compound; space group; method; Tc for a Coulomb pseudopotential of 0.10 with 4f moments neglected [K]; Tc for a Coulomb pseudopotential of 0.16 with 4f moments neglected [K]
Er₅Si₃; P6₃/mcm, hexagonal; DFT-r2SCAN; 0.00; 0.00
Rh₂HoGe₂; I4/mmm, tetragonal; DFT-r2SCAN; 0.92; 0.16
Pr₃Li₄Ge₄; Immm, orthorhombic; DFT-r2SCAN; 0.00; 0.00
SnPtTb; Pnma, orthorhombic; DFT-r2SCAN; 0.93; 0.23